Task: estimate the HSE06 result for K3OsTa2O6(BO3)2 (space group Ima2).
Answer: calculated Eg 2.32 eV